## CrTiN2 (P4/mmm, no. 123), under uniaxial strain of +2.4% in the [001] direction
MACE-MPA-0 (machine-learned potential) results
elastic strain energy: 5.260 meV/atom
applied uniaxial stress (σ > 0 for tension): 7.547 GPa

## BC2N (P2221, no. 17), under uniaxial strain of -1% in the [001] direction
MACE-MPA-0+D3(BJ) (machine-learned potential) results
elastic strain energy: 1.029 meV/atom
applied uniaxial stress (σ > 0 for tension): -5.629 GPa

## SnPtS4, free-standing 2D crystal, biaxially strained in plane by +2.4%
DFT (PBE) results
elastic strain energy: 13.13 meV/atom
average in-plane stress σ2D (+ tensile, − compressive): 2.169 N/m

## HgZnSSe (P3m1, no. 156), -4.5% biaxial strain parallel to (0001), zero out-of-plane strain
SevenNet-0 (machine-learned potential) results
elastic strain energy: 39.61 meV/atom
average in-plane stress (σxx + σyy)/2 (tensile > 0): -6.275 GPa

## CsCdF2I (Pmmm, no. 47), +1% biaxial strain parallel to (001), zero out-of-plane strain
PET-OMat-S (machine-learned potential) results
elastic strain energy: 1.268 meV/atom
average in-plane stress (σxx + σyy)/2 (tensile > 0): 0.714 GPa

## PbZrO3 (Amm2), +1% biaxial strain in the (010) plane, other dimensions held
DFT (PBEsol) results
elastic strain energy: 2.215 meV/atom
average in-plane stress (σxx + σyy)/2 (tensile > 0): 2.805 GPa

## Hf5C2N3 (C2/m, no. 12), biaxially strained by -1.5% in the (001) plane
MACE-MPA-0 (machine-learned potential) results
elastic strain energy: 10.24 meV/atom
average in-plane stress (σxx + σyy)/2 (tensile > 0): -9.456 GPa

## Ga5BAs6 (P3m1, no. 156), biaxially strained by +1.5% in the (10-10) plane
SevenNet-l3i5 (machine-learned potential) results
elastic strain energy: 3.448 meV/atom
average in-plane stress (σxx + σyy)/2 (tensile > 0): 1.667 GPa

## Ga2TeSe (R3m), -2.25% biaxial strain in the (0001) plane, other dimensions held
r2SCAN+D3(BJ) results
elastic strain energy: 10.51 meV/atom
average in-plane stress (σxx + σyy)/2 (tensile > 0): -2.824 GPa

## ScSbSeTe2, free-standing 2D crystal, biaxially strained in plane by +1%
SevenNet-0 (machine-learned potential) results
elastic strain energy: 1.077 meV/atom
average in-plane stress σ2D (+ tensile, − compressive): 0.555 N/m

## SnO (Pmn21), +1.8% shear strain between [001] and [100]
PBE+D3 results
remark: doubtful: it relaxed to a cell whose proportions differ from the given one's by over 8%
elastic strain energy: 0.476 meV/atom
shear stress: 0.406 GPa

## NaFe4Sb12 skutterudite, biaxially strained by +1.5% in the (001) plane
SevenNet-l3i5 (machine-learned potential) results
elastic strain energy: 4.730 meV/atom
average in-plane stress (σxx + σyy)/2 (tensile > 0): 2.142 GPa

## Cu2TlSe2 (I4/mmm, no. 139), under uniaxial strain of +1.5% in the [100] direction
PET-OMat-S (machine-learned potential) results
elastic strain energy: 0.753 meV/atom
applied uniaxial stress (σ > 0 for tension): 0.749 GPa

## Ni2MnIn (Fm-3m, no. 225), biaxially strained by -1.6% in the (001) plane
PET-OMat-S (machine-learned potential) results
elastic strain energy: -0.381 meV/atom
average in-plane stress (σxx + σyy)/2 (tensile > 0): 0.238 GPa

## high quartz (SiO2), biaxially strained by -2% in the (10-10) plane
MACE-MPA-0 (machine-learned potential) results
elastic strain energy: 7.535 meV/atom
average in-plane stress (σxx + σyy)/2 (tensile > 0): -4.320 GPa

## Sc2O3 (R-3c), +2% uniaxial strain along [0001]
rigid-ion Morse (force field) results
elastic strain energy: 3.236 meV/atom
applied uniaxial stress (σ > 0 for tension): 4.431 GPa

## open-framework Si (Si24) (Cmcm, no. 63), +3% biaxial strain parallel to (100), zero out-of-plane strain
SevenNet-0 (machine-learned potential) results
elastic strain energy: 18.71 meV/atom
average in-plane stress (σxx + σyy)/2 (tensile > 0): 4.212 GPa

## Sc3In2N5 (R-3m), -1.5% biaxial strain in the (0001) plane
DFT (PBE) results
elastic strain energy: 7.512 meV/atom
average in-plane stress (σxx + σyy)/2 (tensile > 0): -6.784 GPa

## MnCoSn2 (Fm-3m, no. 225), -2.4% biaxial strain parallel to (111), zero out-of-plane strain
PET-OMat-S (machine-learned potential) results
remark: not the ground state
elastic strain energy: 18.10 meV/atom
average in-plane stress (σxx + σyy)/2 (tensile > 0): -8.587 GPa

## C, sheet, -1% uniaxial strain in its plane, at right angles to a shortest lattice vector
DFT (PBE) results
remark: doubtful: the k-mesh, or the interpolation on it, may be too coarse
elastic strain energy: 2.349 meV/atom
uniaxial membrane stress (negative in compression): -3.214 N/m

## ordered W0.75Mo0.25O3 (Pmmm, no. 47), under uniaxial strain of +1% in the [100] direction
CHGNet 0.3.0 (machine-learned potential) results
elastic strain energy: 2.190 meV/atom
applied uniaxial stress (σ > 0 for tension): 5.032 GPa

## In5PAs2Sb2 (Cm, no. 8), biaxially strained by -1.2% in the (010) plane
DFT (PBEsol) results
elastic strain energy: 2.678 meV/atom
average in-plane stress (σxx + σyy)/2 (tensile > 0): -1.196 GPa

## wurtzite CdSe (P63mc, no. 186), +1.6% biaxial strain parallel to (0001), zero out-of-plane strain
PW91 results
elastic strain energy: 5.064 meV/atom
average in-plane stress (σxx + σyy)/2 (tensile > 0): 1.678 GPa

## YGaAlN3 (Cm, no. 8), shear strain of +4.5% between the [001] and [100] directions
DFT (PBEsol) results
elastic strain energy: 7.210 meV/atom
shear stress: 4.030 GPa

## TiSnSe4, free-standing 2D crystal, biaxially strained in plane by -1.5%
PET-OMAD-S (machine-learned potential) results
elastic strain energy: 3.982 meV/atom
average in-plane stress σ2D (+ tensile, − compressive): -1.120 N/m

## MnFePtPd (Cmmm, no. 65), biaxially strained by +1% in the (001) plane
SevenNet-0 (machine-learned potential) results
remark: doubtful: it relaxed to a cell whose proportions differ from the given one's by over 8%
elastic strain energy: 3.778 meV/atom
average in-plane stress (σxx + σyy)/2 (tensile > 0): 4.420 GPa

## ScSbO4 (Cmmm, no. 65), shear strain of +5.4% between the [001] and [010] directions
DFT (PBE) results
elastic strain energy: 8.085 meV/atom
shear stress: 3.900 GPa

## SnGe2SeTe2 (P3m1, no. 156), shear strain of +3.6% between the [0001] and [1-100] directions
PET-OMat-S (machine-learned potential) results
elastic strain energy: 2.368 meV/atom
shear stress: 0.715 GPa

## MoAl2 (I41/amd), +2% biaxial strain in the (001) plane, other dimensions held
PET-OMAD-S (machine-learned potential) results
elastic strain energy: 11.38 meV/atom
average in-plane stress (σxx + σyy)/2 (tensile > 0): 5.881 GPa

## MnCoPtNi5 (Pmmm, no. 47), biaxially strained by -1.5% in the (001) plane
PET-OMat-S (machine-learned potential) results
elastic strain energy: 5.883 meV/atom
average in-plane stress (σxx + σyy)/2 (tensile > 0): -5.429 GPa

## IrPt7 (Cmmm, no. 65), biaxially strained by -0.5% in the (001) plane
PET-OMat-S (machine-learned potential) results
elastic strain energy: 0.482 meV/atom
average in-plane stress (σxx + σyy)/2 (tensile > 0): -1.008 GPa

## Ba2SrTi3O9 (Cmmm, no. 65), biaxially strained by +1% in the (001) plane
DFT (PBEsol) results
elastic strain energy: 2.473 meV/atom
average in-plane stress (σxx + σyy)/2 (tensile > 0): 3.445 GPa